Calculated properties

According to one-shot HSE06 on r2SCAN+rVV10 orbitals and geometries, a free-standing ZrO2 slab (parent phase: monoclinic P21/c, orientation: (-101), cation layers: 8) (with 3 NH3 taken up on each face per 35 Å² cell) (remark: not checked against measurements; the lowest empty level may be a vacuum state; sensitive to the arrangement of H; the k-mesh can miss a band edge) has an average electron affinity (EA) of the top and bottom surfaces of 0.65 eV.
According to r2SCAN+rVV10, the etch step CH3Cl(g) → CH3 (on 1 O) + Cl (on 3 Y) (CH3Cl breaking its C-Cl bond) on bare bixbyite Y2O3(111) (1.94 nm² cell) (remark: charges from the smooth valence density) has a net atomic charge of the reacting Y in the TS from Bader analysis of 2.20 e, a net atomic charge of the reacting O in the TS from Bader analysis of -1.31 e, a net atomic charge of the reacting C in the TS from Bader analysis of -0.07 e and a net atomic charge of the reacting Cl in the TS from Bader analysis of -0.66 e.
According to GGA-PBEsol, Ge/Sn co-substituted ZrO2 (monoclinic, P21/c) with cation fractions of 3.12% and 3.12%, respectively (stress-free, one quasi-random Zr30GeSnO64 cell) (remark: not checked against measurements) has a ⟨ε∞⟩ of 5.28.
At the r²SCAN level, (111) cleavage through a layer of substitutional P on Ir sites in iridium (space group Fm-3m, no. 225) (3.91 P per nm² or 1 per 4 primitive cells of the plane, neutral cell, cut between atomic planes 2.22 Å apart) (remark: not checked against measurements) shows a change in rigid work of separation per P atom relative to the pure crystal of -1.33 eV, an ideal cleavage strength (rigid separation) of 34.7 GPa and a relative change in cohesive strength (peak traction) vs. the pure crystal of -18.2 %.
According to HSE06-D3(BJ)//r2SCAN+rVV10, the etch step *NH + HI(g) → I (on 1 Ga) + *NH-H (HI splitting its H-I bond) on GaN(10-10) surface passivated with one fluorine atom on every top-layer gallium and one hydrogen atom on every top-layer nitrogen (0.99 nm² cell) has a calculated band gap of the thin slab before the reaction step, including surface states of 3.85 eV, a highest occupied level of the slab relative to the vacuum level before reaction of -8.71 eV, a vacuum-referenced lowest unoccupied eigenvalue of the slab prior to the step of -4.86 eV, a calculated transition-state bandgap of the thin slab with surface states of 2.85 eV and a calculated HOMO–LUMO gap of the thin slab with the reaction products adsorbed, including surface states of 3.32 eV.
According to RPBE//r2SCAN+rVV10, the removal of one surface atom as InF(g) on F adsorbed on clean InP(110), coverage 20.4 nm⁻² (1.47 nm² cell) (remark: not checked against measurements; a rebuilt layer, which a real surface needn't reach; an upper bound) has a lowest-energy removal cost among the sites examined, any ligands taken off the surface of 2.51 eV.
According to ωB97M-V//ωB97X-D3(BJ), gaseous SnH3(hmds) (name: (bis(trimethylsilyl)amido)trihydridotin) has a Sn 5p AO contribution to the excess-electron MO (optimized anion) of 42 %, a Sn 5s AO contribution to the excess-electron MO (optimized anion) of 19 %, a H 1s AO contribution to the excess-electron MO (optimized anion) of 17 %, a N 2p AO contribution to the excess-electron MO (optimized anion) of 12 % and a √⟨r²⟩ of the excess-electron orbital at the anion's equilibrium structure of 2.2 Å.
At the rev-vdW-DF2 level, atomic O adsorbed on Ru/Si-terminated CsCl-type RuSi(110) precovered with 14.4 Si per nm² (0.97 nm² cell) shows a shortest O-Si distance (adsorbate O, surface Si) of 1.68 Å.
According to transition-state theory on r2SCAN+rVV10, the reaction Si2Cl6(g) → Si2Cl5* + Cl* (dissociative adsorption) at the two atoms of one dimer (bare Ge and bare Ge) on H-terminated Ge(001)-(2×1) except at the reaction site (2.56 nm² cell) (remark: this method missed its lab check on barriers; a barrierless path may exist) has a log10 of the gas-surface reaction rate in s⁻¹ per free site at a reactant gas pressure of 1 Torr and 300 °C of 0.3, a log10 of the gas-surface reaction rate in s⁻¹ per free site at a reactant gas pressure of 1 Torr and 400 °C of 0.3, a log10 of the gas-surface reaction rate in s⁻¹ per free site at a reactant gas pressure of 1 Torr and 500 °C of 0.3, a log10[k(300 °C)/s⁻¹], starting from the adsorbed state of 8.3, a log10[k(400 °C)/s⁻¹], starting from the adsorbed state of 8.8 and a log10[k(500 °C)/s⁻¹], starting from the adsorbed state of 9.2.
According to r²SCAN, the complex formed by a C vacancy and substitutional O on the C site in 4H-silicon carbide (on the hexagonal site of C and the quasi-cubic site of C, net spin 1 μB at charge +3 and 0 μB at charge +2) (remark: one charge is never the lowest (negative U); the pair isn't bound at some charges; one charge would lose its carrier to a band; from an extrapolated curve; such barriers missed their lab check, and real ones can be far lower) has a classical electron capture barrier at charge +3 from the configuration coordinate diagram of 2.24 eV.
At the DD-PBE0 on HSE06 geometries level, substitutional Cr on the Hf site in HZO (space group Pc, no. 7) (polar orthorhombic phase, Hf and Zr in alternate (001) planes, charge -1, spin 3/2, about C1 symmetry, nucleus: Zr with 7 O at 2.04 to 2.27 Å, 3.36 Å from the atom with the most spin) shows a Voronoi spin population of the atom of 0.002 electrons.
According to r2SCAN on HSE06 geometries, the complex formed by substitutional Zn on the Al site and substitutional Mg on the Al site in wurtzite aluminum nitride (space group P63mc, no. 186) (charge 0, spin 1, about Cs symmetry, nucleus: N with 3 Al at 1.86 to 1.89 Å and 1 Zn at 1.93 Å, 3.18 Å from the atom with the most spin, mean of 2 alike) (remark: in a test radical the isotropic part was over 25% off the all-electron value) has an isotropic part of the nitrogen-14 hyperfine tensor of 3.80 MHz and a dipolar hyperfine coupling T of ¹⁴N (A∥ = A_iso + 2T) of 2.44 MHz.
At the r2SCAN+rVV10 level, the band of the antisymmetric deformation of CH3 bonded to Al (2 modes per cell) at the reacting site after the step AlMe2(OiPr) → AlMe(OiPr)* + Me* on pristine Ru(0001) (1.0 nm² cell) (remark: not checked against measurements; the product may have lower forms) shows a surface-normal component of the infrared intensity per cell of 0.0 km/mol.
According to RPBE//rev-vdW-DF2, the dissociation of adsorbed SiH4 into adsorbed SiH3 and H on Cl-covered, Si-terminated tetragonal MoSi2(112) (4.8 Cl nm⁻²) (1.24 nm² cell) (remark: the saddle has no imaginary mode on a rigid slab) has an ETS(covered) − ETS(clean), both relative to the gas phase of 0.21 eV.
According to G0W0@ωB97X-D3(BJ)//ωB97X-D3(BJ), gaseous SiMe3(nBu) (name: butyltrimethylsilane) has an ionization energy of occupied level 7, counted from the highest, degenerate levels grouped of 13.5 eV, an ionization energy of occupied level 8, counted from the highest, degenerate levels grouped of 13.6 eV, an ionization energy of occupied level 9, counted from the highest, degenerate levels grouped of 13.7 eV, an ionization energy of occupied level 10, counted from the highest, degenerate levels grouped of 14.2 eV, an ionization energy of occupied level 11, counted from the highest, degenerate levels grouped of 14.5 eV and an ionization energy of occupied level 12, counted from the highest, degenerate levels grouped of 14.8 eV.
At the harmonic transition-state theory on rev-vdW-DF2 level, the reaction Rh(Cp)* → Rh(cyclo[CCHCHCHCH])* + H* on Al/Rh-terminated RhAl(110) precovered with 3.0 Cl per nm² (1.01 nm² cell) (remark: this method missed its lab check on clean surfaces' barriers) shows a 200 °C forward rate constant, log10(k/s⁻¹) of -0.5, a 300 °C forward rate constant, log10(k/s⁻¹) of 1.8, a 400 °C forward rate constant, log10(k/s⁻¹) of 3.4 and a common logarithm of the rate constant of the back reaction in s⁻¹ per site, at 300 °C and unit coverages of 4.4.
According to r2SCAN with half a core hole, an O atom (neighbours Ga at 1.87 Å (which has 4 O), In at 2.10 Å (6 O), In at 2.13 Å (6 O)) in In-Ga-O in the amorphous phase (In:Ga at. ratio 2:1) (defect-free, quenched sample 5, rearranged to a lower form, 1 eV broadening, energy scale calibrated to ZnO's measured peak) (remark: not checked against measurements; a learned potential made the glass) has a maximum cross-section σ_max of the 1st of 4 O K-edge absorption peaks of 0.82 Mb, a peak absorption cross section at the oxygen K edge (2nd peak out of 4) of 0.93 Mb, an O K-edge XAS peak height (absolute cross section, 3rd of 4 peaks) of 1.06 Mb and an O K-edge XAS peak cross-section (peak 4 of 4) of 0.79 Mb.
At the r2SCAN on r2SCAN+rVV10 geometries level, a surface Si atom (bonded to 3 N, and to O of the adsorbate; 0.3 Å below the adsorbate-free surface's top heavy atom; Si-N 1.61 to 1.78 Å, Si-adsorbate O 1.83 Å) beside intact adsorbed hexafluoroacetylacetone (enol) on pristine β-Si3N4(0001) (coverage 0.67 per nm²) (remark: the surface is metastable, as it has a lower form; at best metastable, as a reacted form is lower) shows an initial-state Bader charge of Si (no core hole) of 3.06 e and a Bader charge on core-ionised Si, counting the hole's positive charge of 2.98 e.
According to binary-encounter-Bethe (BEB) theory on G0W0 levels//ωB97X-D3(BJ), gaseous Au(CO) (name: carbonylgold) (remark: not checked against measurements) has a σ_max (total electron-impact ionization) of 9.83 Å² and an electron energy at the ionization cross section maximum of 80 eV.
At the rev-vdW-DF2 level, the reaction Si2H6* → 2 SiH3* on Si-terminated CoSi2(111) precovered with 3.4 acac per nm² (1.49 nm² cell, acac: acetylacetonate) (remark: this method missed its lab check on clean surfaces' barriers; the layer has a lower arrangement that the search missed; the barrier may be too high, as the path starts above the reactants' lowest state; the surface itself rearranges; the layer rearranges into a higher form than its reference, and a lower one may exist; the barrier may be too low, as DFT didn't follow the whole path) shows a forward barrier Ea,fwd, referenced to the adsorbed reactant of 1.70 eV and an ETS − E(gas-phase reactant) of 1.43 eV.
At the rev-vdW-DF2 level, an ordered monolayer of the alcohol C4H10O (R-OH → RO* + H*, R = butyl, H* on a surface anion) on bare rutile TiO2(110) (2.61 molecules per nm², 1 per cell) (remark: not checked against measurements; sensitive to the slab's thickness) shows a grafting energy per molecule from the vapour onto the ungrafted surface (favourable when negative) of -1.45 eV and an energy change per unit area on reaction of the gas with the uncoated surface (negative if energy is released) of -3.8 eV/nm².
According to HISS, a Si dangling bond bonded to two O atoms and one Si atom near the interface between SiO2 and Si(001) in model 2 (0.9 Å into the amorphous SiO2 from interface 1, total charge 0, reaction: Si-F → bare Si + F in a nearby bond) (remark: one path at one site in one model; a route with other bond changes is lower; the end is hardly a minimum; not checked against measurements) has an energy of the transition state relative to the final state of 0.00 eV.
According to ωB97M-V/C-PCM//B3LYP-D4, wet cleavage of the Si-O bond of Si(CH2OH)(OH)2-OSiH3 by water, no added acid or base (cluster model of a low-k film or silane monolayer) (3 further explicit waters, in pure water, associative path) (remark: this method missed its lab check) has a relative Gibbs energy of the pre-reactive complex (25 °C, separated reactants as zero) of 7.2 kJ/mol, a ΔG(separated reactants → intermediate adduct) at 25 °C of 85.5 kJ/mol and a relative free energy of the product complex (PC) at 25 °C, with the sum of the isolated reactants set to zero of 27.2 kJ/mol.
According to r2SCAN+rVV10 on rev-vdW-DF2 geometries, an ordered monolayer of the phosphonic acid C12H27O3P (R-PO(OH)2 → RPO3H* + ½ H2, R = dodecyl) on bare Nb(110) (remark: this kind of calculation missed its lab check) has a grafting density σ with minimum energy per molecule (σ = 3.72, 4.34 or 5.21) of 3.72 molecules/nm².